Simulation summary

crystal	method	remark	result
amorphous C6O7Si87 (mass density 2.470 g cm⁻³)	r²SCAN+rVV10	a learned potential made the glass	harmonic heat capacity (100 K) 0.284 J/(g K); harmonic heat capacity (150 K) 0.448 J/(g K); harmonic heat capacity (200 K) 0.573 J/(g K); harmonic heat capacity (250 K) 0.662 J/(g K); harmonic heat capacity (300 K) 0.726 J/(g K); harmonic heat capacity (400 K) 0.806 J/(g K)
amorphous Al0.72Ta0.28O1.78	r²SCAN+rVV10	a learned potential made the glass	mean Born charge (Al) 2.94 e; mean Born charge (O) -1.99 e; mean Born charge (Ta) 5.04 e
amorphous Ag5As35Ge23Se37	r²SCAN+rVV10	a learned potential made the glass; this method failed its lab check; its conductivities tend to be low	Allen-Feldman thermal conductivity at 300 K 0.181 W/(m K); thermal diffusivity at 300 K 0.121 mm²/s
amorphous Ge25Sb40Te35	r²SCAN+rVV10	a learned potential made the glass; this method failed its lab check; its conductivities tend to be low	Allen-Feldman thermal conductivity (600 K) 0.155 W/(m K)